DFT results

| crystal | space group | system | functional | result |
|---|---|---|---|---|
| NiAgAl₃ | R3m, #160 | - | HSE | density of states within about 0.2 eV of the Fermi level 0.340 states/eV per atom |
| Hf5In2 | C2/m | (100) surface, 6.3 Å film | r²SCAN | density of states within about 0.2 eV of the Fermi level 1.021 states/eV per atom |
| CrIr₂ | Cmcm, #63 | (001) slab, film thickness 6.4 Å | HSE12 | density of states within about 0.2 eV of the Fermi level 0.493 states/eV per atom |
| B19 MoPt | - | (110) slab, film thickness 8.1 Å | HSEsol | density of states within about 0.2 eV of the Fermi level 0.590 states/eV per atom |
| Y₄ScCu₅ | P4/mmm, #123 | (110) slab, film thickness 9.6 Å | HSE | density of states within about 0.2 eV of the Fermi level 0.750 states/eV per atom |
| La6In2Sb | P-62m | - | r²SCAN | density of states within about 0.2 eV of the Fermi level 1.099 states/eV per atom |
| Mg₂Y₃In | P4/mmm, #123 | (110) slab, film thickness 8.0 Å | AM05 | density of states within about 0.2 eV of the Fermi level 1.117 states/eV per atom |
| Si₃CSn₂ | Cm, #8 | - | HSE | density of states within about 0.2 eV of the Fermi level 0.018 states/eV per atom |
| MgHf₄N₅ | - | (001)-oriented slab, t_film ≈ 9 Å, surface ∥ parent {100}_cubic | rev-vdW-DF2 | density of states within about 0.2 eV of the Fermi level 0.158 states/eV per atom |
| LaRuGe | P4/nmm, #129 | (100) slab, film thickness 17.2 Å | HISS | density of states within about 0.2 eV of the Fermi level 0.534 states/eV per atom |
| La₂AlSi | Amm2, #38 | - | GGA-PBEsol | density of states within about 0.2 eV of the Fermi level 0.933 states/eV per atom; mean Fermi velocity 2.606 10⁵ m/s; shear modulus (Hill average) 23.46 GPa; Young's modulus (Hill average) 61.93 GPa; Poisson's ratio (Hill average) 0.320; longitudinal speed of sound in a polycrystal 4.110 km/s |
| MgAu2Ga | P63/mmc | (10-10) surface, 11.4 Å film | r²SCAN | density of states within about 0.2 eV of the Fermi level 0.332 states/eV per atom |